According to DD-r²SCANH, triclinic MnZnSiO5 (P-1, triclinic) (remark: not the ground state) has a computed maximum gap around the Fermi energy of 3.207 eV, a computed energy gap between occupied and unoccupied states of 3.207 eV and a largest single-site spin moment (m_max) of 2.748 μ_B. According to DFT-PBEsol, a (110)-oriented surface of tetragonal AlCuNb (I4mm, tetragonal) (16.2 Å thick film) has a DOS within ~0.2 eV of E_F of 0.497 states/eV per atom.